Simulation summary

r2SCAN run on tetragonal BCo2LaP (space group #107) finished: density of states within about 0.4 eV of the Fermi level = 0.566 states/eV per atom
r²SCAN+SOC run on Hf4ZnN2 (space group P21/m) finished: density of states within about 0.4 eV of the Fermi level = 0.298 states/eV per atom